{"formula": "AuAgCuIn", "sg": "P3m1", "case": "neutral Ag vacancy, 36-atom cell", "xc": "BEEF-vdW", "N(E) within ~0.4 eV of EF [states/eV per atom]": 0.293}
{"formula": "ZrPtSe2Te2", "sg": "#156", "case": "v_Te⁰ defect (site 4 of 4), supercell size: 36 atoms", "xc": "r2SCAN", "remark": "doubtful", "N(E) within ~0.4 eV of EF [states/eV per atom]": 0.294}
{"formula": "Ba2WAlO6", "sg": "#139", "xc": "HSE06", "N(E) within ~0.4 eV of EF [states/eV per atom]": 0.402}
{"formula": "4Hb-TaS2", "sg": "#194", "case": "Mg_Ta defect (site 1 of 2), 1 of 12 replaced", "xc": "LDA", "N(E) within ~0.4 eV of EF [states/eV per atom]": 0.468}
{"formula": "MnAl3", "sg": "I4/mmm", "case": "Ga substituting for Al (site 1 of 2), 1 in 27", "xc": "HSE06", "N(E) within ~0.4 eV of EF [states/eV per atom]": 0.345, "near-EF spin polarization [%]": 1.91, "net spin magnetic moment per cell [μ_B]": 25.97, "maximum local spin moment [μ_B]": 3.504}
{"formula": "Au2Ni3Sn2", "sg": "#166", "case": "Au_i⁰ defect, supercell size: 28 atoms", "xc": "MS-B86bl", "N(E) within ~0.4 eV of EF [states/eV per atom]": 0.462}
{"formula": "Co2AlSi2", "sg": "P-3m1", "case": "Ge substituting for Si, 1 in 18", "xc": "LDA", "N(E) within ~0.4 eV of EF [states/eV per atom]": 0.334}
{"formula": "CoAu2CuSn4", "sg": "#10", "xc": "HISS", "N(E) within ~0.4 eV of EF [states/eV per atom]": 0.317}
{"formula": "TaSnSSe3", "sg": "P3m1", "case": "neutral Sn-on-Ta antisite, 24-atom cell", "xc": "r2SCAN+rVV10", "N(E) within ~0.4 eV of EF [states/eV per atom]": 0.213}
{"formula": "In3Se4", "sg": "P-43m", "case": "S substituting for Se, 1 in 16", "xc": "HSE03", "N(E) within ~0.4 eV of EF [states/eV per atom]": 0.306}
{"formula": "Ti4MoSi3", "sg": "#65", "case": "Ti_Mo⁰ defect, supercell size: 32 atoms", "xc": "HSE06", "N(E) within ~0.4 eV of EF [states/eV per atom]": 0.558}
{"formula": "YRuIn3", "sg": "#221", "xc": "SOGGA", "N(E) within ~0.4 eV of EF [states/eV per atom]": 0.454}
{"formula": "ScAg3Al2", "sg": "P63/mmc", "case": "neutral Al-on-Sc antisite, 36-atom cell", "xc": "PBEsol", "N(E) within ~0.4 eV of EF [states/eV per atom]": 0.425}
{"formula": "La3Rh2In3", "sg": "#157", "case": "In_i⁰ defect, supercell size: 24 atoms", "xc": "r2SCAN+D3(BJ)", "N(E) within ~0.4 eV of EF [states/eV per atom]": 0.618}
{"formula": "Ta2WSe4Te2", "sg": "#156", "case": "P_Te defect (site 1 of 2), 1 of 8 replaced", "xc": "MS-PBEl", "remark": "doubtful: the cells may differ in a second way, such as a distortion that only some of them made, so their differences needn't come from the stated change", "N(E) within ~0.4 eV of EF [states/eV per atom]": 0.532}
{"formula": "Pd7ZnAs2Te2", "sg": "#139", "case": "Te_As⁰ defect, supercell size: 24 atoms", "xc": "HSE06", "N(E) within ~0.4 eV of EF [states/eV per atom]": 0.304}
{"formula": "ordered SrPd2P0.5As1.5", "sg": "#115", "case": "v_As⁰ defect (4-fold site), supercell size: 40 atoms", "xc": "AM05", "N(E) within ~0.4 eV of EF [states/eV per atom]": 0.525}
{"formula": "CSi3", "sg": "#59", "xc": "WC", "N(E) within ~0.4 eV of EF [states/eV per atom]": 0.108}
{"formula": "Hf2Mn3Ga", "sg": "#166", "case": "Hf_Mn⁰ defect, supercell size: 24 atoms", "xc": "HSE06", "N(E) within ~0.4 eV of EF [states/eV per atom]": 0.508}
{"formula": "LaOs2B2", "sg": "#70", "case": "Xe_i⁰ defect, supercell size: 30 atoms", "xc": "PBEsol", "N(E) within ~0.4 eV of EF [states/eV per atom]": 0.337}
{"formula": "Ag6Cu", "sg": "#148", "case": "N_i⁰ defect, supercell size: 28 atoms", "xc": "r2SCAN", "N(E) within ~0.4 eV of EF [states/eV per atom]": 0.256}
{"formula": "Sr3Mg3In8", "sg": "#71", "case": "Y_Sr defect (17-fold site), 11.1% Y substitution", "xc": "PBEsol", "N(E) within ~0.4 eV of EF [states/eV per atom]": 0.383}
{"formula": "Hf3AlN", "sg": "Cmcm", "case": "Si substituting for Al, 1 in 6", "xc": "PBEsol", "N(E) within ~0.4 eV of EF [states/eV per atom]": 0.489}
{"formula": "YScHf2P4", "sg": "#10", "case": "As_P defect (next to 3 Hf, 1 Sc and 2 Y), 1 of 16 replaced", "xc": "HSE06", "N(E) within ~0.4 eV of EF [states/eV per atom]": 0.278}